1. BaYF5 [P4/mmm]: r2SCAN shifted to the HSE06 gap energy at which direct absorption first reaches 1 per micrometre 9.18 eV, theoretical absorption threshold measured from the band-gap energy 0.42 eV, energy at which direct absorption first reaches 10 per micrometre 9.43 eV, 589 nm absorption coefficient due to k-conserving transitions 0.00 per μm, ideal solar cell efficiency for a 0.5 μm thick absorber with direct absorption only 0.0 %
2. SrCaMo₂O₈ [I4̄m2]: r2SCAN shifted to the HSE06 gap energy at which direct absorption first reaches 1 per micrometre 5.48 eV, theoretical absorption threshold measured from the band-gap energy 0.13 eV, energy at which direct absorption first reaches 10 per micrometre 5.87 eV, 589 nm absorption coefficient due to k-conserving transitions 0.00 per μm, ideal solar cell efficiency for a 0.5 μm thick absorber with direct absorption only 0.0 %
3. C14H4Br10 [P-1]: r2SCAN+rVV10 shifted to the HSE06 gap energy at which direct absorption first reaches 1 per micrometre 4.08 eV, theoretical absorption threshold measured from the band-gap energy 0.61 eV, energy at which direct absorption first reaches 10 per micrometre 4.58 eV, 589 nm absorption coefficient due to k-conserving transitions 0.00 per μm, ideal solar cell efficiency for a 0.5 μm thick absorber with direct absorption only 0.1 %
4. LaGaTiO₅ [C2/c]: r2SCAN shifted to the HSE06 gap energy at which direct absorption first reaches 1 per micrometre 4.71 eV, theoretical absorption threshold measured from the band-gap energy 0.16 eV, energy at which direct absorption first reaches 10 per micrometre 5.01 eV, 589 nm absorption coefficient due to k-conserving transitions 0.00 per μm, ideal solar cell efficiency for a 0.5 μm thick absorber with direct absorption only 0.0 %
5. Pb₂O(OH)I [C2/m]: r2SCAN+rVV10 shifted to the HSE06 gap energy at which direct absorption first reaches 1 per micrometre 3.18 eV, theoretical absorption threshold measured from the band-gap energy 0.31 eV, energy at which direct absorption first reaches 10 per micrometre 3.65 eV, 589 nm absorption coefficient due to k-conserving transitions 0.00 per μm, ideal solar cell efficiency for a 0.5 μm thick absorber with direct absorption only 2.9 %
6. BiO(NO3) [Pcca]: r2SCAN+rVV10 shifted to the HSE06 gap energy at which direct absorption first reaches 1 per micrometre 4.25 eV, theoretical absorption threshold measured from the band-gap energy 0.16 eV, energy at which direct absorption first reaches 10 per micrometre 4.52 eV, 589 nm absorption coefficient due to k-conserving transitions 0.00 per μm, ideal solar cell efficiency for a 0.5 μm thick absorber with direct absorption only 0.0 %
7. KSc(SeO4)2 [C2/m]: r2SCAN shifted to the HSE06 gap energy at which direct absorption first reaches 1 per micrometre 6.37 eV, theoretical absorption threshold measured from the band-gap energy 0.57 eV, energy at which direct absorption first reaches 10 per micrometre 6.94 eV, 589 nm absorption coefficient due to k-conserving transitions 0.00 per μm, ideal solar cell efficiency for a 0.5 μm thick absorber with direct absorption only 0.0 %
8. Sr₅PbSe₆ [C2/m]: r2SCAN+rVV10 shifted to the HSE06 gap energy at which direct absorption first reaches 1 per micrometre 3.66 eV, theoretical absorption threshold measured from the band-gap energy 0.44 eV, energy at which direct absorption first reaches 10 per micrometre 4.04 eV, 589 nm absorption coefficient due to k-conserving transitions 0.00 per μm, ideal solar cell efficiency for a 0.5 μm thick absorber with direct absorption only 0.7 %
9. K₃SmAs₂S₈ [C2/c]: r2SCAN+rVV10 shifted to the HSE06 gap (remark: 4f levels left out) energy at which direct absorption first reaches 1 per micrometre 3.19 eV, theoretical absorption threshold measured from the band-gap energy 0.43 eV, energy at which direct absorption first reaches 10 per micrometre 3.58 eV, 589 nm absorption coefficient due to k-conserving transitions 0.00 per μm, ideal solar cell efficiency for a 0.5 μm thick absorber with direct absorption only 2.8 %
10. Rb2KBiBr6 [P21/c]: r2SCAN+rVV10 shifted to the HSE06 gap energy at which direct absorption first reaches 1 per micrometre 4.48 eV, theoretical absorption threshold measured from the band-gap energy 0.07 eV, energy at which direct absorption first reaches 10 per micrometre 4.57 eV, 589 nm absorption coefficient due to k-conserving transitions 0.00 per μm, ideal solar cell efficiency for a 0.5 μm thick absorber with direct absorption only 0.0 %
11. Ni2CoCl6 [C2/m]: r2SCAN+U+rVV10 shifted to the HSE06 gap energy at which direct absorption first reaches 1 per micrometre 4.52 eV, theoretical absorption threshold measured from the band-gap energy 0.34 eV, energy at which direct absorption first reaches 10 per micrometre 4.71 eV, 589 nm absorption coefficient due to k-conserving transitions 0.00 per μm, ideal solar cell efficiency for a 0.5 μm thick absorber with direct absorption only 0.0 %
12. SnMoF₅ [C2/c]: r2SCAN+U shifted to the HSE06 gap energy at which direct absorption first reaches 1 per micrometre 4.19 eV, theoretical absorption threshold measured from the band-gap energy 0.34 eV, energy at which direct absorption first reaches 10 per micrometre 4.70 eV, 589 nm absorption coefficient due to k-conserving transitions 0.00 per μm, ideal solar cell efficiency for a 0.5 μm thick absorber with direct absorption only 0.0 %
13. potassium bismuth double tungstate [C2/c]: r2SCAN shifted to the HSE06 gap energy at which direct absorption first reaches 1 per micrometre 3.98 eV, theoretical absorption threshold measured from the band-gap energy 0.08 eV, energy at which direct absorption first reaches 10 per micrometre 4.43 eV, 589 nm absorption coefficient due to k-conserving transitions 0.00 per μm, ideal solar cell efficiency for a 0.5 μm thick absorber with direct absorption only 0.0 %
14. AgGaI₄ [I4̄]: r2SCAN+rVV10 shifted to the HSE06 gap energy at which direct absorption first reaches 1 per micrometre 3.36 eV, theoretical absorption threshold measured from the band-gap energy 0.04 eV, energy at which direct absorption first reaches 10 per micrometre 3.59 eV, 589 nm absorption coefficient due to k-conserving transitions 0.00 per μm, ideal solar cell efficiency for a 0.5 μm thick absorber with direct absorption only 1.9 %
15. ZnCm₆Si₂S₁₄ [P3]: r2SCAN shifted to the HSE06 gap energy at which direct absorption first reaches 1 per micrometre 3.13 eV, theoretical absorption threshold measured from the band-gap energy 0.16 eV, energy at which direct absorption first reaches 10 per micrometre 3.46 eV, 589 nm absorption coefficient due to k-conserving transitions 0.00 per μm, ideal solar cell efficiency for a 0.5 μm thick absorber with direct absorption only 3.2 %
16. plumboselite (Pb₃O₂(SeO₃)) [Cmc2₁]: r2SCAN+rVV10 shifted to the HSE06 gap energy at which direct absorption first reaches 1 per micrometre 3.63 eV, theoretical absorption threshold measured from the band-gap energy 0.05 eV, energy at which direct absorption first reaches 10 per micrometre 4.16 eV, 589 nm absorption coefficient due to k-conserving transitions 0.00 per μm, ideal solar cell efficiency for a 0.5 μm thick absorber with direct absorption only 0.8 %
17. LiAg₂AsBr₆ [R3]: r2SCAN+rVV10 shifted to the HSE06 gap energy at which direct absorption first reaches 1 per micrometre 3.22 eV, theoretical absorption threshold measured from the band-gap energy 0.20 eV, energy at which direct absorption first reaches 10 per micrometre 3.53 eV, 589 nm absorption coefficient due to k-conserving transitions 0.00 per μm, ideal solar cell efficiency for a 0.5 μm thick absorber with direct absorption only 2.6 %
18. Na3Li3MgCl8 [R-3m]: r2SCAN shifted to the HSE06 gap energy at which direct absorption first reaches 1 per micrometre 6.97 eV, theoretical absorption threshold measured from the band-gap energy 0.02 eV, energy at which direct absorption first reaches 10 per micrometre 7.61 eV, 589 nm absorption coefficient due to k-conserving transitions 0.00 per μm, ideal solar cell efficiency for a 0.5 μm thick absorber with direct absorption only 0.0 %
19. Sr₄Sn₃O₁₀ [I4/mmm]: r2SCAN shifted to the HSE06 gap energy at which direct absorption first reaches 1 per micrometre 4.32 eV, theoretical absorption threshold measured from the band-gap energy 0.71 eV, energy at which direct absorption first reaches 10 per micrometre 5.80 eV, 589 nm absorption coefficient due to k-conserving transitions 0.00 per μm, ideal solar cell efficiency for a 0.5 μm thick absorber with direct absorption only 0.0 %
20. KTl₃Be₂F₈ [P3̄m1]: r2SCAN shifted to the HSE06 gap energy at which direct absorption first reaches 1 per micrometre 5.72 eV, theoretical absorption threshold measured from the band-gap energy 0.05 eV, energy at which direct absorption first reaches 10 per micrometre 5.87 eV, 589 nm absorption coefficient due to k-conserving transitions 0.00 per μm, ideal solar cell efficiency for a 0.5 μm thick absorber with direct absorption only 0.0 %
21. CsAgH₂ [I4̄2d]: r2SCAN shifted to the HSE06 gap energy at which direct absorption first reaches 1 per micrometre 3.57 eV, theoretical absorption threshold measured from the band-gap energy 0.03 eV, energy at which direct absorption first reaches 10 per micrometre 4.07 eV, 589 nm absorption coefficient due to k-conserving transitions 0.00 per μm, ideal solar cell efficiency for a 0.5 μm thick absorber with direct absorption only 1.0 %
22. Na₂LaIrH₈ [P3̄m1]: r2SCAN shifted to the HSE06 gap energy at which direct absorption first reaches 1 per micrometre 2.98 eV, theoretical absorption threshold measured from the band-gap energy 0.09 eV, energy at which direct absorption first reaches 10 per micrometre 3.02 eV, 589 nm absorption coefficient due to k-conserving transitions 0.00 per μm, ideal solar cell efficiency for a 0.5 μm thick absorber with direct absorption only 4.7 %
23. NaCu(SO4)F [C2/c]: r2SCAN shifted to the HSE06 gap energy at which direct absorption first reaches 1 per micrometre 4.39 eV, theoretical absorption threshold measured from the band-gap energy 0.03 eV, energy at which direct absorption first reaches 10 per micrometre 4.86 eV, 589 nm absorption coefficient due to k-conserving transitions 0.00 per μm, ideal solar cell efficiency for a 0.5 μm thick absorber with direct absorption only 0.0 %
24. Cu₃Ni(OH)₆Cl₂ [R3̄m]: r2SCAN+U shifted to the HSE06 gap energy at which direct absorption first reaches 1 per micrometre 3.89 eV, theoretical absorption threshold measured from the band-gap energy 0.08 eV, energy at which direct absorption first reaches 10 per micrometre 4.23 eV, 589 nm absorption coefficient due to k-conserving transitions 0.00 per μm, ideal solar cell efficiency for a 0.5 μm thick absorber with direct absorption only 0.1 %
25. BiFe(BO₃)₂ [R3̄]: r2SCAN+U shifted to the HSE06 gap energy at which direct absorption first reaches 1 per micrometre 3.28 eV, theoretical absorption threshold measured from the band-gap energy 0.11 eV, energy at which direct absorption first reaches 10 per micrometre 3.43 eV, 589 nm absorption coefficient due to k-conserving transitions 0.00 per μm, ideal solar cell efficiency for a 0.5 μm thick absorber with direct absorption only 2.4 %
26. BiSbO₃ [Pnnm]: r2SCAN shifted to the HSE06 gap + SOC energy at which direct absorption first reaches 1 per micrometre 3.50 eV, theoretical absorption threshold measured from the band-gap energy 0.02 eV, energy at which direct absorption first reaches 10 per micrometre 3.70 eV, 589 nm absorption coefficient due to k-conserving transitions 0.00 per μm, ideal solar cell efficiency for a 0.5 μm thick absorber with direct absorption only 1.2 %
27. MgZnGe₂O₆ [C2/c]: r2SCAN shifted to the HSE06 gap energy at which direct absorption first reaches 1 per micrometre 4.64 eV, theoretical absorption threshold measured from the band-gap energy 0.25 eV, energy at which direct absorption first reaches 10 per micrometre 5.57 eV, 589 nm absorption coefficient due to k-conserving transitions 0.00 per μm, ideal solar cell efficiency for a 0.5 μm thick absorber with direct absorption only 0.0 %
28. Ni₄Ta₂O₉ [P3̄c1]: r2SCAN+U shifted to the HSE06 gap energy at which direct absorption first reaches 1 per micrometre 4.76 eV, theoretical absorption threshold measured from the band-gap energy 0.10 eV, energy at which direct absorption first reaches 10 per micrometre 4.97 eV, 589 nm absorption coefficient due to k-conserving transitions 0.00 per μm, ideal solar cell efficiency for a 0.5 μm thick absorber with direct absorption only 0.0 %
29. dibasic lead sulfate (Pb₃O₂(SO₄)) [P2₁/m]: r2SCAN+rVV10 shifted to the HSE06 gap energy at which direct absorption first reaches 1 per micrometre 3.94 eV, theoretical absorption threshold measured from the band-gap energy 0.06 eV, energy at which direct absorption first reaches 10 per micrometre 4.48 eV, 589 nm absorption coefficient due to k-conserving transitions 0.00 per μm, ideal solar cell efficiency for a 0.5 μm thick absorber with direct absorption only 0.0 %
30. MnGe₃I₈ [R3̄m]: r2SCAN+U+rVV10 shifted to the HSE06 gap energy at which direct absorption first reaches 1 per micrometre 3.09 eV, theoretical absorption threshold measured from the band-gap energy 0.24 eV, energy at which direct absorption first reaches 10 per micrometre 3.21 eV, 589 nm absorption coefficient due to k-conserving transitions 0.00 per μm, ideal solar cell efficiency for a 0.5 μm thick absorber with direct absorption only 3.6 %
31. RbTl2TmCl6 [R-3]: r2SCAN+rVV10 shifted to the HSE06 gap (remark: 4f levels left out) energy at which direct absorption first reaches 1 per micrometre 5.26 eV, theoretical absorption threshold measured from the band-gap energy 0.18 eV, energy at which direct absorption first reaches 10 per micrometre 5.52 eV, 589 nm absorption coefficient due to k-conserving transitions 0.00 per μm, ideal solar cell efficiency for a 0.5 μm thick absorber with direct absorption only 0.0 %
32. Na₂Y(CO₃)F₃ [Pbca]: r2SCAN shifted to the HSE06 gap energy at which direct absorption first reaches 1 per micrometre 7.82 eV, theoretical absorption threshold measured from the band-gap energy 0.45 eV, energy at which direct absorption first reaches 10 per micrometre 8.59 eV, 589 nm absorption coefficient due to k-conserving transitions 0.00 per μm, ideal solar cell efficiency for a 0.5 μm thick absorber with direct absorption only 0.0 %